First-principles data

1. cubic CoGe (001) surface, 9.2 Å slab: SevenNet-0 (machine-learned potential) E_surf 0.95 J/m²
2. NaZnAs (100) surface [P4/nmm, No. 129], 10.3 Å slab: PBE+D3(BJ) (remark: doubtful: it includes the strain energy of another functional's geometry) E_surf 0.76 J/m²
3. corundum (Al2O3), (0001) facet, 6.6 Å slab: r2SCAN+D4 (remark: doubtful: it includes the strain energy of another functional's geometry) E_surf 1.90 J/m² [observed: Al2O3 (R-3c): mean surface energy = 1 J/m² (from equilibrium with liquid nickel, sessile drop)]
4. cubic Na3Bi (110) surface, 16.1 Å slab: LDA (remark: doubtful: it includes the strain energy of another functional's geometry) E_surf 0.41 J/m²
5. anti-Ruddlesden–Popper Ca4Bi2O (100) surface, 4.7 Å slab: SevenNet-0 (machine-learned potential) E_surf 0.51 J/m²
6. beta-Mg2P2O7 (110) surface [C2/m, No. 12], 5.0 Å slab: MACE-MPA-0 (machine-learned potential) E_surf 0.60 J/m²
7. PdCoO2 delafossite (11-20) surface, 5.6 Å slab: GGA-PBEsol E_surf 1.78 J/m²
8. ZrN (10-10) surface [P6_3/mmc, No. 194], 5.5 Å slab: GGA-PBE (remark: doubtful: it includes the strain energy of another functional's geometry) E_surf 1.97 J/m²